- Sr₂MgS₃ in P3̄m1, #164: r2SCAN a 4.077 Å, c 10.01 Å
- Ti₇GaN₂ in Fm3̄m, #225: r2SCAN a 8.255 Å
- ordered Sc₀.₅In₀.₅N in Pmc2₁, #26: HSE06 a 3.541 Å, b 6.097 Å, c 5.500 Å, theoretical density 5.253 g/cc, nearest-neighbor distance averaged over all atoms 2.111 Å, min. internuclear distance 2.095 Å
- scheelite-type zirconium germanate, Ge-site B, 1 out of 8: r2SCAN a 4.837 Å, c 10.58 Å, average bond length at the dopant site (4 nearest neighbors) 1.524 Å, lattice volume change on a per-atom basis -1.590 %
- Pt₂NiGa in P4/mmm, #123, Pt-site Pd, 1 out of 16: r2SCAN a 3.898 Å, c 3.617 Å, average bond length at the dopant site (12 nearest neighbors) 2.691 Å, lattice volume change on a per-atom basis 0.380 %
- Hg₂B₂₃P₁₀As₁₀Sb₅ in C2, #5, long dopant–dopant distance: r2SCAN a 10.73 Å, b 24.73 Å, c 7.605 Å, d_min(Hg–Hg) 4.830 Å
- Mo2SSe2Te in P-6m2: r2SCAN+D3(BJ) a 3.321 Å, c 26.27 Å
- NaHgPbSb in F4̄3m, #216, Pb-site Bi, Bi doping level: 6.25%: r2SCAN a 7.691 Å, average bond length at the dopant site (8 nearest neighbors) 3.306 Å, lattice volume change on a per-atom basis -0.194 %
- MgGa2Se2Te2 in C2: r2SCAN a 8.366 Å, b 11.23 Å, c 5.942 Å
- layered perovskite Sr2MoO4 in I4/mmm: r2SCAN a 3.900 Å, c 12.89 Å, theoretical density 5.678 g/cc, nearest-neighbor distance averaged over all atoms 2.130 Å, average distance from Mo to its 6 nearest neighbors 2.001 Å [experiment: a = 3.92, c = 12.84 Å (K2MgF4 type)]
- RuIr₂Co in I4̄m2, #119, Ru-site Pt, Pt doping level: 12.5%: r2SCAN (remark: doubtful: the cells may be in different spin or electronic states, so their differences needn't come from the stated change) a 3.780 Å, c 7.518 Å, average bond length at the dopant site (12 nearest neighbors) 2.692 Å, lattice volume change on a per-atom basis 2.673 %
- AgCuAu₂Sn₂ in Cmme, #67: r2SCAN a 5.856 Å, b 13.29 Å, c 5.952 Å, theoretical density 11.52 g/cc, nearest-neighbor distance averaged over all atoms 2.730 Å, min. internuclear distance 2.693 Å
- HfZrMoN₃ in P6̄m2, #187, Zr-site Ti (site 1 of 2), 1 out of 8: r2SCAN a 3.038 Å, c 16.64 Å, average bond length at the dopant site (6 nearest neighbors) 2.205 Å, lattice volume change on a per-atom basis -0.900 %
- Hg₇ZnSe₃Te₅ in Cm, #8: r2SCAN a 7.804 Å, b 4.506 Å, c 29.56 Å
- TiNb₃S₆ in P6₃22, #182, Ti-site Mn, 1 out of 4: PBEsol a 5.720 Å, c 12.28 Å, average bond length at the dopant site (6 nearest neighbors) 2.436 Å, lattice volume change on a per-atom basis -0.254 %
- Sc₁₄Hf₁₄Ir₂₀Pd in R3, #146: r2SCAN a 12.02 Å, c 22.40 Å
- Sc₂AgGa₂ in C2/m, #12, Sc-site Zr (next to 4 Ag and 6 Ga), 1 out of 12: r2SCAN a 10.37 Å, b 4.237 Å, c 9.770 Å, average bond length at the dopant site (10 nearest neighbors) 2.994 Å, lattice volume change on a per-atom basis -0.166 %
- Zr₄CuGa in I422, #97: r2SCAN a 6.893 Å, c 4.955 Å
- Mg₃BN₃ (magnesium boron nitride) in P6₃/mmc, #194, Mg-site vanadium (3-fold site), 1 out of 24: r2SCAN a 3.522 Å, c 16.11 Å, average bond length at the dopant site (3 nearest neighbors) 1.989 Å, lattice volume change on a per-atom basis -0.091 %
- ZrN (zirconium nitride) in I4/mmm, #139, at a (001) biaxial strain of +1.6%: PBEsol a 3.272 Å, c 4.526 Å
- Ba2RuRhGe2 in P-4m2: PBEsol a 4.293 Å
- tetragonal antiperovskite Li₂HOCl: r2SCAN+D3(BJ) a 3.874 Å, theoretical density 1.989 g/cc, nearest-neighbor distance averaged over all atoms 1.667 Å, average layer spacing d_avg 3.691 Å
- Co₂AuTe₄ in I4₁/amd, #141: r2SCAN a 7.720 Å, c 10.91 Å
- InGa₂AlSb₄ in P4̄2m, #111, Ga-site Ni, 1 out of 8: r2SCAN a 6.247 Å, c 6.163 Å, average bond length at the dopant site (4 nearest neighbors) 2.492 Å, lattice volume change on a per-atom basis -1.490 %